First-principles data

Calculations on a substitutional In impurity at the W site in Ta2NbWS8 (#187) (1 in 4) with r2SCAN+rVV10 (remark: doubtful: the cells may differ in a second way, such as a distortion that only some of them made, so their differences needn't come from the stated change) yield a density of states within about 0.4 eV of the Fermi level of 0.546 states/eV per atom.

With r2SCAN, we obtain for Sc4CSb2 (#139) a density of states within about 0.4 eV of the Fermi level of 0.733 states/eV per atom.

With PBEsol, we obtain for Sr2Pt3Sn (#166) a density of states within about 0.4 eV of the Fermi level of 0.454 states/eV per atom.

Calculations on a substitutional Ti impurity at the Np site in rock-salt NpN (1 in 16) with r2SCAN yield a density of states within about 0.4 eV of the Fermi level of 0.910 states/eV per atom, a spin polarisation near the Fermi level of 56.57 %, a net spin moment of the cell of 54.31 μB and a largest spin moment on one atom of 3.125 μB.